Simulation summary

Formula & Case & Method & Remark & E$_{ads}$ for reactive adsorption from the gas phase (negative if exothermic) [eV] \\
\hline
Al(NMe2)3 adsorbed on Si(100)-(2×1), with one H on each dimer atom & coverage 0.85 per nm², reacted: AlC6H19N3 (with H from the surface, on Si) & rev-vdW-DF2//r²SCAN+rVV10 & not checked against measurements; counts from the monomer, though the vapour can be largely dimers; other products may be lower & -1.37 \\